Computed values

harmonic transition-state theory on r2SCAN+rVV10//rev-vdW-DF2 predicts that the reaction SiH2Cl* → SiH2* + Cl* on Si-terminated tetragonal MoSi2(112) (remark: the same calculation in rev-vdW-DF2 missed its lab check on barriers; the saddle is mainly another motion than the bond's breaking) has a log10 of the forward rate coefficient in s⁻¹ at 200 °C of 3.8, a log10 of the forward rate coefficient in s⁻¹ at 300 °C of 5.2, a log10 of the forward rate coefficient in s⁻¹ at 400 °C of 6.2 and a common logarithm of the rate constant of the back reaction in s⁻¹ per site, at 300 °C and unit coverages of 0.6.
CCSD(T)//ωB97X-D3(BJ) predicts that gaseous NCl (name: nitrogen monochloride) (remark: not checked against measurements; the ion is at best metastable) has an electron affinity (adiabatic) of 0.66 eV and a VDE (anion) of 0.80 eV.
HISS gives an As dangling bond (backed by one As, one Ga and one In) with added Cl near the interface of Al2O3 on As-terminated In0.5Ga0.5As(001) (interface 1 (Al2O3 on the upper As-terminated In0.5Ga0.5As(001) face), 0.9 Å into the In0.5Ga0.5As) (remark: one site in one model; the carrier is trapped on other atoms nearby; the site was built around H, so may be tight; a lower structure may be missing; the passivant doesn't stay bonded at the defect; the defect moves or rebonds away from this site; not checked against measurements) a Cl binding energy Eb (free-atom reference, EF at the In0.5Ga0.5As VBM, positive = bound) of 2.72 eV.
ωB97M-V//ωB97X-D3(BJ) predicts that gaseous Si(NiPr2)⁻ (anion of: (diisopropylamido)silicon) (remark: a ground state's spin is unsure; more diffuse functions might bind the anion more) has a GS spin multiplicity of 3.